[GFN1-xTB (tight binding)] HfGeSi4N8 [P1]: Hill-averaged shear modulus GH = 54.14 GPa, aggregate Young's modulus Y (VRH) = 147.1 GPa, ω_max(Γ) of the simulation cell = 890.9 cm⁻¹
[HSE06] AgCuCl2 [P3m1], (11-20) slab, film thickness 7.9 Å: calculated energy gap = 2.91 eV
[PBEsol] YLu2ScO6 [R3]: bulk modulus = 133 GPa
[r2SCAN] HfZrCN [R3m]: D(E) averaged from about 0.4 eV below to about 0.4 eV above EF = 0.227 states/eV per atom
[SCAN] L21 LuAu2In, aluminum-on-indium substitution, x_Al = 25%: D(E) averaged from about 0.4 eV below to about 0.4 eV above EF = 0.345 states/eV per atom
[rev-vdW-DF2] InGa4P3As2 [R3m], (11-20) slab, film thickness 8.0 Å: electron affinity (EA) = 3.99 eV
[PBE0@PBE] Ga5P2As2Sb [Cm], (010) slab, film thickness 6.0 Å: calculated energy gap = 1.47 eV
[r2SCAN+D3(BJ)-ATM] TiMo2TaS8 [Pmm2], chlorine-on-sulfur substitution (next to 1 Mo and 2 Ti), site fraction 1/32 (remark: doubtful: it includes the strain energy of another functional's geometry): substitution energy E_sub = -1.05 eV
[MACE-MPA-0 (machine-learned potential)] CsMnSb [P4/nmm], neutral interstitial boron atom, 24-site supercell, all Δμ = 0 relative to the elemental phases: formation energy E_f = 0.71 eV
[PBE] Li2MnNiO4 [I-4m2], neutral nickel-on-manganese antisite, cell size N_atoms = 32: average outward relaxation of the first-neighbor shell around the defect = 0.067 Å, largest atomic shift in the host crystal = 0.076 Å
[PBE] AuCu3OS [R3m], (11-20) surface, 13.1 Å film: calculated smallest direct gap = 0.978 eV
[RPBE] corundum-type Ti2O3, (0001) slab, film thickness 6.9 Å: work function φ = 2.45 eV [expt.: Ti2O3 (R-3c): work function = 3.9 eV (single crystal, (10-12) face, UHV cleaved)]
[LDA] ordered Mg0.5Hg0.5S [P4/mmm], (110) slab, film thickness 16.3 Å: D(E) averaged from about 0.2 eV below to about 0.2 eV above EF = 0.223 states/eV per atom
[r2SCAN] ordered W0.25Mo0.75Se2 [Pmm2], tantalum-on-molybdenum substitution (site 1 of 3), site fraction 1/6: calculated largest Eg near the Fermi energy = 0.821 eV, calculated occupied-unoccupied gap = 0.000 eV
[PBE+D3(BJ)] MoSSe [Cm], sheet, 1 layer (remark: doubtful): electron affinity (EA) = 3.79 eV
[PET-OMAD-S+D3(BJ) (machine-learned potential)] ordered SnS1.5Se0.5 [R-3m]: cell volume per atom = 22.5 A^3/atom
[PBEsol] In3AlP2Sb2 [R3m], neutral Al vacancy, 32-atom cell: average outward relaxation of the first-neighbor shell around the defect = -0.463 Å, largest atomic shift in the host crystal = 2.041 Å
[PBE] fcc Ir, substitutional ruthenium dopant, site fraction 1/27: D(E) averaged from about 0.4 eV below to about 0.4 eV above EF = 0.916 states/eV per atom
[PBEsol] CaCd2As2 [P-3m1], (11-20) slab, film thickness 6.6 Å: VBM depth below vacuum = 4.37 eV
[revPBE] rutile HfO2, (110) slab, film thickness 13.8 Å (remark: doubtful: it includes the strain energy of another functional's geometry): surface energy per unit area = 0.78 J m-2
[LDA] Sn2GeS2Se4 [Cm], 2D sheet, 1-layer slab (remark: doubtful): electron affinity (EA) = 5.46 eV
[PBEsol] InAl3C3 [P-6m2], nitrogen-on-carbon substitution (4-fold site), x_N = 16.7%: lattice constant a = 3.365 Å, unit-cell parameter c = 9.474 Å, ⟨d⟩ from the doped site to its 4 NNs = 2.052 Å, per-atom volume change ΔV/V0 = -1.853 %
[WC] Cu3NF3 [Pm-3m] (remark: doubtful: the average over energy may be far from the value at the Fermi level itself, and can even change the other way): D(E) averaged from about 0.4 eV below to about 0.4 eV above EF = 0.598 states/eV per atom
[PBE] PtNiSi2 [Pmc2_1], (010) slab, film thickness 17.6 Å: D(E) averaged from about 0.2 eV below to about 0.2 eV above EF = 0.444 states/eV per atom